At the DFT-PBE level, the (11-20) surface of AlYO3 (P3m1) (6.6 Å film) shows an ionization energy of 4.64 eV.

At the DFT-HSE06 level, In$_2$AlAs$_2$Sb (Imm2) shows a calculated energy gap of 0.77 eV.

At the DFT-r2SCAN level, MnNiAl2 (P4/mmm) (remark: doubtful) shows an E$_f$ of -0.50 eV/atom.

According to DFT-PBEsol, a neutral V$_{Zr}$ center (next to 6 N) in Hf$_3$Zr$_3$CN$_5$ (P2/m) (calculated in a cell of 24 atoms) has a near-Fermi-level density of states (DOS, window half-width ≈ 0.4 eV) of 0.213 states/eV per atom.